Simulation summary

| compound | space group | system | measured | method | remark | result |
|---|---|---|---|---|---|---|
| LaAgPb2Al | I-4m2 | on the lattice of LaAgGa2Al | - | r²SCAN | - | DOS within ~0.2 eV of E_F 0.400 states/eV per atom |
| Cu3AsS4 | P-43m, no. 215 | -2.4% equibiaxial strain in (001) | - | HSE | - | DOS within ~0.2 eV of E_F 0.087 states/eV per atom |
| NaUO4 | R-3m, no. 166 | - | - | MS-PBEl | - | DOS within ~0.2 eV of E_F 0.363 states/eV per atom |
| TiRu5Al4 | P4/mmm, no. 123 | P = 2.5 GPa | - | AM05 | - | DOS within ~0.2 eV of E_F 0.753 states/eV per atom |
| Zr3PdNiCuAl3 | P-6, no. 174 | +0.75% equibiaxial strain in (11-20) | - | r²SCAN | - | DOS within ~0.2 eV of E_F 0.547 states/eV per atom; ΔE vs. the undeformed cell 1.294 meV per atom; ⟨σ_∥⟩ (tension positive) 1.582 GPa |
| CsCl-type InTe | - | - | - | HSE12s | doubtful: the k-mesh, or the interpolation on it, may be too coarse | DOS within ~0.2 eV of E_F 0.495 states/eV per atom |
| AgAl | Cmmm, no. 65 | - | - | SCAN | doubtful | DOS within ~0.2 eV of E_F 0.317 states/eV per atom |
| Mn6SiGeC2 | I-42m, no. 121 | +1% equibiaxial strain in (001) | - | GGA-PBEsol | doubtful | DOS within ~0.2 eV of E_F 0.538 states/eV per atom; near-E_F spin polarization 5.56 %; largest single-site spin moment (m_max) 1.556 μB; ΔE vs. the undeformed cell 3.413 meV per atom; ⟨σ_∥⟩ (tension positive) 5.091 GPa |
| NbFe4Rh | F-43m, no. 216 | spin arrangement: tetrahedral | - | GGA-PBEsol | - | DOS within ~0.2 eV of E_F 1.606 states/eV per atom; largest single-site spin moment (m_max) 1.349 μB; energy referenced to the calculation started from parallel spins 126.5 meV per Fe atom |
| VRuCoNi | Pmmm, no. 47 | - | - | LDA (VWN) | - | DOS within ~0.2 eV of E_F 1.006 states/eV per atom; average Fermi velocity 2.703 10⁵ m/s; near-E_F spin polarization 5.14 %; largest single-site spin moment (m_max) 0.354 μB |
| Ni5Ge | C2/m, no. 12 | +1% equibiaxial strain in (100) | - | GGA-PBEsol | - | DOS within ~0.2 eV of E_F 1.336 states/eV per atom; near-E_F spin polarization -20.16 %; largest single-site spin moment (m_max) 0.152 μB; ΔE vs. the undeformed cell 2.431 meV per atom; ⟨σ_∥⟩ (tension positive) 3.660 GPa |
| IrCu2Al4 | Cmmm | - | - | HSEsol | - | DOS within ~0.2 eV of E_F 0.192 states/eV per atom; Poisson's ratio (Voigt–Reuss–Hill average) 0.240; longitudinal sound velocity v_l (polycrystalline) 6.228 km s⁻¹; polycrystalline transverse sound velocity 3.642 km s⁻¹; elastic-constant Debye temperature T_D 497.1 K |
| DyCuPb | P63mc | - | - | HSE12 | doubtful: the cell isn't fully relaxed | DOS within ~0.2 eV of E_F 1.389 states/eV per atom; near-E_F spin polarization -84.70 %; largest single-site spin moment (m_max) 4.577 μB |
| L12 VCo3 | - | +0.8% equibiaxial strain in (001) | - | r²SCAN | - | DOS within ~0.2 eV of E_F 0.673 states/eV per atom; average Fermi velocity 3.047 10⁵ m/s; ΔE vs. the undeformed cell 1.877 meV per atom; ⟨σ_∥⟩ (tension positive) 3.535 GPa |
| BaCaMn4As4 | Pm, no. 6 | biaxially strained by +2% in the (001) plane, cell otherwise fixed | - | HSE | - | DOS within ~0.2 eV of E_F 0.116 states/eV per atom; largest single-site spin moment (m_max) 4.227 μB |
| CaAu3Ni2 | P6/mmm, no. 191 | - | - | PBEsol+SOC | - | DOS within ~0.2 eV of E_F 0.652 states/eV per atom; largest single-site spin moment (m_max) 0.137 μB; maximum absolute m_orb over all atomic sites 0.004 μB |
| K2FeRuO6 | R3m, no. 160 | - | - | OFR2 | - | DOS within ~0.2 eV of E_F 0.268 states/eV per atom; near-E_F spin polarization -11.27 %; largest single-site spin moment (m_max) 1.357 μB |
| ScSe | P63/mmc, no. 194 | - | - | rev-vdW-DF2 | - | DOS within ~0.2 eV of E_F 0.706 states/eV per atom; average Fermi velocity 3.198 10⁵ m/s |
| Ti3Co2PtSi3 | Cm, no. 8 | under uniaxial strain of +1% in the [001] direction | - | GGA-PBEsol | - | DOS within ~0.2 eV of E_F 0.703 states/eV per atom; ΔE vs. the undeformed cell 0.686 meV per atom; applied uniaxial stress (σ > 0 for tension) 1.670 GPa |
| NiFe | P4/nmm, no. 129 | - | Fe0.5Ni0.5 (alloy, Fm-3m): ordered moment 2.54 μB (single crystal, for Fe, 300 K, disordered, neutron scattering) | WC | - | DOS within ~0.2 eV of E_F 0.956 states/eV per atom; average Fermi velocity 2.978 10⁵ m/s; near-E_F spin polarization -13.73 %; largest single-site spin moment (m_max) 2.352 μB |
| VRe | Pm-3m, no. 221 | - | - | r²SCAN | - | DOS within ~0.2 eV of E_F 0.450 states/eV per atom; average Fermi velocity 5.262 10⁵ m/s; E − E(Imma) -38.66 meV per atom |
| Hf3Nb3Pt2 | Pmm2, no. 25 | under uniaxial strain of -4.5% in the [010] direction | - | GGA-PBEsol | - | DOS within ~0.2 eV of E_F 0.634 states/eV per atom; ΔE vs. the undeformed cell 38.79 meV per atom; applied uniaxial stress (σ > 0 for tension) -16.07 GPa |
| V5Te4 | I4/m, no. 87 | under +2.25% shear between [001] and [110] | - | r²SCAN | doubtful: the cells may be in different spin or electronic states, so their differences needn't come from the stated change | DOS within ~0.2 eV of E_F 0.411 states/eV per atom; near-E_F spin polarization -17.68 %; largest single-site spin moment (m_max) 1.671 μB |
| Cd3LaZr2 | P4/mmm, no. 123 | at the lattice parameters of Mg3LaZr2 | - | r²SCAN | - | DOS within ~0.2 eV of E_F 0.967 states/eV per atom |
| USb2 | P4/nmm | - | - | GGA-PBEsol | not the ground state | DOS within ~0.2 eV of E_F 2.628 states/eV per atom; near-E_F spin polarization 82.69 %; modulus of rigidity (Hill average) 37.60 GPa; Young's modulus E in the Hill approximation 98.22 GPa; elastic stiffness c11 129.0 GPa; elastic stiffness c12 97.64 GPa |
| Ni6Ga2Zn | C2/m | - | - | r2SCAN+rVV10 | - | DOS within ~0.2 eV of E_F 0.865 states/eV per atom |
| Cu2GeTe3 | Imm2, no. 44 | P = 2 GPa | - | r2SCAN+rVV10+SOC | - | DOS within ~0.2 eV of E_F 0.133 states/eV per atom |
| ZnO | Pm-3m | - | - | rSCAN | - | DOS within ~0.2 eV of E_F 0.044 states/eV per atom |
| LaNiGeN | P4/nmm, no. 129 | - | - | vdW-DF3-opt2 | - | DOS within ~0.2 eV of E_F 0.500 states/eV per atom |
| Cu6AlGe | P4/mmm, no. 123 | at the lattice parameters of Cu6InGe | - | vdW-DF | - | DOS within ~0.2 eV of E_F 0.310 states/eV per atom |
| Nb4Co3 | P6/mmm, no. 191 | - | - | SOGGA | - | DOS within ~0.2 eV of E_F 0.955 states/eV per atom |
| Ca3MgZn2N2Sb2 | Pm, no. 6 | at the lattice parameters of Ca3MgZn2N2As2 | - | r²SCAN | - | DOS within ~0.2 eV of E_F 0.076 states/eV per atom |